## a-SiO₂ (4.1 OH/nm²), band of the Si-O stretch of O bonded to two Si (mixed with the O-Si stretch of SiH3 bonded to O; umbrella of SiH3 bonded to O; one mode per cell) at the reacting site before the step O-H* + O-SiH3* → (O)2SiH2* + H2 (earlier: SiH3(NiPr2) binds at O-H and loses NiPr2 as HNiPr2), in-plane cell area of 1.5 nm²
r²SCAN+rVV10 results
remark: such values missed their lab check in r2SCAN+rVV10; one small patch, and a learned potential made the glass
band position (harmonic approximation): 1076 cm^-1
ω_harm (D in place of H): 1068 cm^-1

## hydroxylated m-HfO₂(1̄11) with 2.3 terminal and 2.3 bridging OH groups per nm², band of the bend of OH bonded to Hf (one mode per cell) at the reacting site before the step (O)2HfCl2* + H2O → (O)2HfCl(OH)* + HCl (earlier: HfCl4 binds at O-H and loses Cl as HCl, then the grafted group loses Cl as HCl to another O-H), in-plane cell area of 1.3 nm²
DFT-PBEsol results
remark: such values missed their lab check in r2SCAN+rVV10
band position (harmonic approximation): 684 cm^-1

## diamond-cubic Ge [Fd-3m], interstitial H, at the measured lattice, charge +1, D3d symmetry, local vibrational mode: the 2nd highest of 2, a bend or wag of H across its bonds to Ge and Ge, 2-fold degenerate
DFT (r2SCAN) results
remark: less sure, as it changed much in a smaller cell
harmonic wavenumber ν̃: 341 cm^-1

## diamond(100)-(2×1), with one H on each dimer atom, band of the C-H stretch of CH bonded to three C (mixed with the motion of the slab's own bonds; 16 modes per cell), in-plane cell area of 1.0 nm²
r²SCAN+rVV10 results
intensity-weighted ⟨ν̃_harm⟩: 3020 cm^-1
anharmonicity-corrected wavenumber (Morse model): 2886 cm^-1
ω_harm (D in place of H): 2225 cm^-1

## Si0.5Ge0.5(100), with OH on each dimer's Si and H on its Ge, on alternate sides of the row, band of the bend of GeH bonded to three Si (mixed with the bend of GeH bonded to two Ge and Si; 2 modes per cell), in-plane cell area of 1.2 nm²
rev-vdW-DF2 results
remark: one random arrangement of the alloy
intensity-weighted ⟨ν̃_harm⟩: 536 cm^-1

## GaN (gallium(III) nitride), hydrogen–iron defect pair (Hᵢ–Fe_{Ga}), charge 0, Cs symmetry, local vibrational mode: the highest of 4, mainly a stretch of N-H
PBEsol at r²SCAN's lattice results
harmonic wavenumber ν̃: 3018 cm^-1

## gaseous SnCl2I⁺, singlet, cation of: dichloroiodotin
ωB97X-D3(BJ) results
mode 1 harmonic frequency (6 modes sorted low to high): 75 cm^-1
mode 2 harmonic frequency (6 modes sorted low to high): 98 cm^-1
mode 3 harmonic frequency (6 modes sorted low to high): 107 cm^-1
mode 4 harmonic frequency (6 modes sorted low to high): 251 cm^-1
mode 5 harmonic frequency (6 modes sorted low to high): 442 cm^-1
mode 6 harmonic frequency (6 modes sorted low to high): 464 cm^-1

## clean Si0.75Ge0.25(001)-2×1, band of the Si-H stretch of SiH bonded to two Cl and Si (one mode per cell) at the reacting site after the step SiH2Cl2(g) → SiHCl2* + H* (at the two atoms of one dimer (bare Si and bare Si)), in-plane cell area of 2.4 nm²
rev-vdW-DF2 results
remark: the product may have lower forms
band position (harmonic approximation): 2130 cm^-1

## InGaZnO₄ (IGZO) [P2/m], oxygen–hydrogen defect pair (Oᵢ–Hᵢ), Ga and Zn ordered in rows, charge -1, C1 but nearly Cs symmetry, local vibrational mode: the highest of 4 found about its light atoms, mainly a stretch of O-H
DFT (r2SCAN) results
remark: the defect has a further local mode, which wasn't calculated
harmonic wavenumber ν̃: 3792 cm^-1
harmonic wavenumber with deuterium substituted for the hydrogen atom of the defect: 2754 cm^-1
harmonic LVM frequency with the defect's ¹⁶O replaced by ¹⁸O: 3780 cm^-1

## β-Si₃N₄(0001) with surface densities of 6.0 nm⁻² for NH₂ and 6.0 nm⁻² for NH, band of the rock of CH3 bonded to Si (mixed with the antisymmetric Si-C stretch of CH3 bonded to Si; the 4th highest in wavenumber of 4 such; one mode per cell) at the reacting site after the step N-H* + SiMe3(NMe2) → N-SiMe2(NMe2)* + CH4, in-plane cell area of 1.5 nm²
DFT-PBEsol results
remark: such values missed their lab check in r2SCAN+rVV10; the product may have lower forms
band position (harmonic approximation): 652 cm^-1

## Si(100)-2×1 saturated with one OH and one H per dimer (OH groups aligned on one side of the row), gain peak (mostly the antisymmetric Si-O stretch of O bonded to two Si) in the infrared difference spectrum (after less before, reacting groups only, field normal to the surface, 20 cm-1 line width) of the step O-H* + SiMe3(NMe2) → O-SiMe3* + HNMe2, in-plane cell area of 1.2 nm²
r²SCAN+rVV10 results
remark: the product may have lower forms
band position (harmonic approximation): 1034 cm^-1

## α-aluminum oxide, lanthanum–carbon defect pair (La_{Al}–C_{O}), charge 0, C1 symmetry, local vibrational mode: the 2nd highest of 2, mainly a stretch of Al-C
DFT (r2SCAN) results
remark: its lab check passed, but had no case like this; may lie within the host's longitudinal optical band
harmonic wavenumber ν̃: 891 cm^-1

## gaseous Ti(OH), name: hydroxotitanium
ωB97X-D3(BJ) results
remark: a ground state's spin is unsure
mode 1 harmonic frequency (3 modes sorted low to high): 357 cm^-1
mode 2 harmonic frequency (3 modes sorted low to high): 689 cm^-1
mode 3 harmonic frequency (3 modes sorted low to high): 3955 cm^-1

## 4H-SiC [P63mc], interstitial C next to interstitial O, 4H polytype, charge +1, Cs symmetry, local vibrational mode: the highest of 4, mainly a stretch of C-C
DFT (r2SCAN) results
harmonic wavenumber ν̃: 1436 cm^-1
harmonic vibrational wavenumber after ¹²C → ¹³C isotopic substitution of the defect's C: 1397 cm^-1
harmonic LVM frequency with the defect's ¹⁶O replaced by ¹⁸O: 1435 cm^-1
ω_harm (¹²C → ¹³C at one C 1.43 Å from defect C): 1424 cm^-1

## gaseous CrF2⁻, sextet, anion of: chromium difluoride
ωB97X-D3(BJ) results
mode 1 harmonic frequency (4 modes sorted low to high): 92 cm^-1
mode 2 harmonic frequency (4 modes sorted low to high): 94 cm^-1
mode 3 harmonic frequency (4 modes sorted low to high): 447 cm^-1
mode 4 harmonic frequency (4 modes sorted low to high): 535 cm^-1

## clean Co(0001) surface, band of the wag of CH2 bonded to C and S (mixed with the rock of CH3 bonded to C; one mode per cell) at the reacting site after the step EtSH → SEt* + H* (EtSH dissociates at a bond to H), in-plane cell area of 0.8 nm²
rev-vdW-DF2 results
remark: such values missed their lab check in r2SCAN+rVV10; the product may have lower forms
band position (harmonic approximation): 1199 cm^-1